First-principles data

At the HSE03 level, monoclinic Bi3SbSe3Te3 (Pm) shows a theoretical minimum vertical band gap of 0.611 eV. At the HSEsol level, Sc3Ga2AlN6 (Cm) shows a theoretical minimum vertical band gap of 3.290 eV.